First-principles data

HgZn₅S₅Te [P3m1], neutral S vacancy defect (VS) (site 5 of 5), vs. pure elements, 36 atoms/cell | SevenNet-0 (machine-learned potential) (remark: doubtful) | ΔEf: 1.32 eV
Al₃P₂As [P3m1] | GGA-PBEsol | E_form: -0.52 eV/atom
thenardite (Na2SO4) [Fddd], (001) surface, 15.4 Å film | GGA-PBE (remark: doubtful: it includes the strain energy of another functional's geometry) | surface energy: 0.27 J/m²
VMoB₄ [Pmmm], Ti-on-vanadium substitution (Ti_{V}), 1 in every 4 substituted | GGA-PBE | DOS near EF (about ±0.4 eV): 0.424 states/eV per atom
Li₄Rh₂HgSi [R3m], In-on-Si substitution (InSi), 1 in every 4 substituted | GGA-PBEsol (remark: doubtful: it includes the strain energy of another functional's geometry) | energy of substitution: 0.77 eV
Sn₂GeSe₆ [P3̄1m], 2D form, 1 monolayer | PBEsol+D3 | conduction band minimum below the vacuum level: 5.23 eV
Sc₂AlRu₃ [P3̄m1] | PET-MAD-S 1.6 (machine-learned potential) | average volume per atom: 15.3 Å³/atom
Hf₃TiO₈ [P4̄3m], neutral O vacancy defect (VO) (4-fold site), vs. pure elements, 24 atoms/cell | GGA-PBE (remark: doubtful: it includes the strain energy of another functional's geometry) | ΔEf: 5.52 eV
(112̄0) Al₂NP surface [R3m], film thickness 6.9 Å | GGA-PBEsol | conduction band minimum below the vacuum level: 3.96 eV
Li₂Pd₇Pt₅Cd₂ [I4̄2m] | GGA-PBE (remark: doubtful: it includes the strain energy of another functional's geometry) | LiPt₆Cd–LiPd₆Cd mixing energy (P4/mmm endmembers as reference): -9.056 meV per atom
AgCu₂Al₂ [R3m], Ga-on-Al substitution (GaAl) (next to 3 Ag, 6 Al and 3 Cu), 1 in every 14 substituted | GGA-PBE | energy of substitution: 0.17 eV
AuCu3-type LuGa₃, neutral Ga-on-Lu antisite defect (GaLu), 32 atoms per supercell | r2SCAN meta-GGA | DOS near EF (about ±0.4 eV): 0.328 states/eV per atom